DFT results

Cu2LaO2Te2Y (space group P4mm, tetragonal); DFT-PBEsol; direction-averaged hole mass m_h (harmonic mean) 0.388 m_0; isotropic shear modulus μ (Hill approximation) 18.79 GPa; polycrystalline Young's modulus (Hill) 52.24 GPa; single-crystal elastic constant C11 161.0 GPa; single-crystal elastic constant C12 47.62 GPa
O6Pb2Ti (space group P-31m, trigonal); DFT (LDA); direction-averaged hole mass m_h (harmonic mean) 0.639 m_0